MGGAC predicts that MnWO4 (space group Cmmm) has a magnetic moment per atom of 0.00 μB per atom. rVV10+SOC gives InPd2Mn (space group Fm-3m) (pressurized to 5 GPa) a magnetic moment per atom of 1.01 μB per atom. PBEsol+SOC predicts that Co2ZrAs2 (space group I4/mmm) (in the unit cell of ZrCo2P2) has a magnetic moment per atom of 0.20 μB per atom. PBEsol predicts that Co5Ru (space group P-62m) has a magnetic moment per atom of 0.98 μB per atom. rSCAN predicts that Co7Rh (space group Fm-3m) (in the unit cell of RhCu7) has a magnetic moment per atom of 1.78 μB per atom. AM05 gives Co5Cr (space group P4/mmm) a magnetic moment per atom of 1.17 μB per atom. r2SCAN+rVV10 predicts that VTe2 (space group P-6m2) (+1% biaxial strain in the (0001) plane) has a magnetic moment per atom of 0.33 μB per atom. PBEsol predicts that FeGe2 (space group I4/mcm) (+2.4% biaxial (110) strain at constant perpendicular cell length) has a magnetic moment per atom of 0.38 μB per atom. vdW-DF2 gives Ga2CrO4 (space group P-3m1) a magnetic moment per atom of 0.49 μB per atom. PBEsol predicts that Au5Ti (space group Cmmm) has a magnetic moment per atom of 0.09 μB per atom. HSE12 gives Fe3Rh (space group Pm-3m) (remark: not the ground state) a magnetic moment per atom of 2.69 μB per atom. Experiment gives Fe0.75Rh0.25 (alloy) a saturation moment per atom of 2.39 μB (0 K). optB88-vdW gives CrP4 (space group Immm) a magnetic moment per atom of 0.32 μB per atom.